Calculated properties

hybrid DFT (HSE06) predicts that BaMg$_2$Cu$_2$ (I4/mmm) (constrained to the CaMg$_2$Cu$_2$ lattice) has a density of states within about 0.2 eV of the Fermi energy of 0.449 states/eV per atom.
DFT (LDA) gives LaYCu$_2$O$_6$ (R32) a formation energy from the elements of -2.3 eV atom⁻¹.